Formula & Symmetry & System & Method & Remark & Result \\
\hline
tetrarooseveltite (bismuth(III) arsenate) & - & - & HSE & - & n-type Fermi surface complexity factor N_v*K* from HSE06 4.1; HSE06 electron effective mass along the lightest direction 0.66 mₑ; effective mass m* of electrons along the axis of largest mass from the HSE06 hybrid functional 0.82 mₑ; HSE06 minimum direct CB1–CB2 splitting near the CBM 0.67 eV; assured HSE06 conduction-band complexity factor 4.1; assured m*_DOS,e (HSE06) 1.82 mₑ \\
Zr-Be compound ZrBe2 & P6/mmm & - & r²SCAN & - & theoretical band gap E_g 0.00 eV \\
full-Heusler YPd2Pb & - & - & r²SCAN & - & modulus of rigidity (G) 25 GPa; tensile modulus 68 GPa \\
Ca-Rh-In compound CaRhIn4 & Pmma & (211) slab & r²SCAN & on (211), C next to Rh, H to Ca and Rh & final-state energy for CH4 dissociation onto adjacent sites (r2SCAN) 0.29 eV \\
Ca-Ti-Ir compound CaTi2Ir2 & I4/mmm & (101) slab & r2SCAN+rVV10 & - & WF 3.05 eV \\
chromium iron silicide CrFe11Si4 & R-3m & - & r²SCAN & - & E_form -0.17 eV/atom \\
chalcopyrite MgSnAs2 & I-42d & (110) slab, against: GaAs & r2SCAN+rVV10 & about 0.3 eV less on a face of like energy & semilocal ionisation potential IP = E_vac − E_V 5.34 eV; E_vac − E_CBM (semilocal DFT) 4.33 eV \\
niobium molybdenum antimonide Nb4MoSb4 & I4/m & (110) slab & r²SCAN & - & WF 4.08 eV \\
Sr-Mg-Cd compound SrMg2Cd9 & I41/amd & - & GGA-PBEsol & - & E_form -0.18 eV/atom \\
lanthanum titanium oxide La4Ti3O12 & R-3 & interstitial O (O_i) & r2SCAN, against HSE06's band edges & - & donor level below the CBM 3.31 eV; acceptor ionization energy ΔE_A from the valence band edge 2.35 eV; ionization energy of the deepest defect level, measured from the nearer band edge 2.22 eV \\
magnesium silicide Mg3Si2 & P4/mbm & O at an interstitial site (O_i) & r²SCAN & sensitive to the k-mesh & binding energy of an extra oxygen atom to the host lattice 4.42 eV \\
barium strontium titanium oxide Ba2SrTi2O7 & I4/mmm & (001) slab & band alignment in G0W0 (on r2SCAN's bands) & - & G0W0 ionization potential 4.24 eV; G0W0 electron affinity 0.47 eV \\
GaGeSe & R-3m & - & evGW0 from r2SCAN & - & lowest direct quasiparticle bandgap at the evGW₀ level 1.26 eV \\
calcium yttrium niobium oxide Ca2YNbO6 & P21/c & - & r²SCAN & - & V/N 13.1 Å^3/atom \\
Rb2Sn3Br8 & C2/m & - & r2SCAN+rVV10 & - & V/N 38.3 Å^3/atom \\
zirconium molybdenum boride Zr9Mo4B & P63/mmc & (11-20) slab & r²SCAN & - & surface energy per unit area 2.11 J m-2 \\
Ag2BeSiS4 & I-4 & - & r2SCAN+rVV10 & - & E_form -0.66 eV/atom \\
cesium iodide CsI7 & Cmcm & (112) slab & r2SCAN+rVV10 & perhaps lowered by a distortion & surface energy per unit area 0.09 J m-2 \\
Ca3Ag3GeP2 & P-62m & (10-11) slab & learned potential, on a structure that it relaxed and DFT didn't & - & CO adsorption energy from a machine learning potential (structure relaxed with that potential, not DFT) -0.40 eV \\
Hf-In compound Hf2In & I4/mcm & (111) slab & r²SCAN & - & surface energy per unit area 1.58 J m-2 \\
Pd-Ag compound Pd4Ag5 & I4/mmm & (301) slab & RPBE & - & oxygen adsorption energy calculated with the RPBE functional 1.644 eV; RPBE adsorption energy of OOH 4.08 eV; RPBE ΔΔE_ads (O − OOH) -2.43 eV \\
Ac2TeSe & R-3m & - & r2SCAN+rVV10 & - & theoretical band gap E_g 0.00 eV \\
Ge3Si & P-4m2 & - & HSE & - & V/N 22.1 Å^3/atom \\
Zr-Co-Pb compound Zr2Co2Pb & P4/mbm & - & r²SCAN & - & modulus of rigidity (G) 67 GPa; tensile modulus 171 GPa \\